Simulation summary

MACE-MPA-0 (machine-learned potential) predicts that W3V (space group Cmcm) has a Voigt–Reuss–Hill shear modulus of 121.9 GPa, an aggregate Young's modulus Y (VRH) of 325.4 GPa, a VRH Poisson's ratio of 0.335, a longitudinal wave velocity of the polycrystalline aggregate of 5.513 km s⁻¹, an isotropic aggregate V$_{S}$ of 2.749 km s⁻¹ and a Debye temperature from elastic constants of 368.3 K.

PET-OMAD-S+D3(BJ) (machine-learned potential) predicts that Sr$_{2}$ZnAsBi (space group P2$_{1}$/m) has a Voigt–Reuss–Hill shear modulus of 18.36 GPa, an aggregate Young's modulus Y (VRH) of 46.33 GPa, a VRH Poisson's ratio of 0.262, a longitudinal wave velocity of the polycrystalline aggregate of 3.080 km s⁻¹, an isotropic aggregate V$_{S}$ of 1.750 km s⁻¹ and a Debye temperature from elastic constants of 188.4 K.

SevenNet-l3i5 (machine-learned potential) gives Zn$_{3}$Mg$_{3}$S$_{2}$Se$_{4}$ (space group Cm) a Voigt–Reuss–Hill shear modulus of 18.39 GPa, an aggregate Young's modulus Y (VRH) of 49.42 GPa, a VRH Poisson's ratio of 0.344, a longitudinal wave velocity of the polycrystalline aggregate of 4.555 km s⁻¹, an isotropic aggregate V$_{S}$ of 2.221 km s⁻¹ and a Debye temperature from elastic constants of 257.2 K.

PET-MAD-S 1.6 (machine-learned potential) gives Hf$_{2}$N$_{2}$Te (space group Immm) a Voigt–Reuss–Hill shear modulus of 57.90 GPa, an aggregate Young's modulus Y (VRH) of 148.5 GPa, a VRH Poisson's ratio of 0.282, a longitudinal wave velocity of the polycrystalline aggregate of 4.643 km s⁻¹, an isotropic aggregate V$_{S}$ of 2.558 km s⁻¹ and a Debye temperature from elastic constants of 316.8 K.